Simulation summary

[WC] Rb2SrSe2O8 in R-3m: enthalpy of formation = -1.42 eV per atom
[DFT (PBEsol)] AlAsLaP in P-4m2: enthalpy of formation = -0.55 eV per atom
[PBEsol+D3] Al2P2Sr in P63/mmc: enthalpy of formation = -0.75 eV per atom
[DFT (PBEsol)] NbMoB2 in Pmc21: enthalpy of formation = -0.70 eV per atom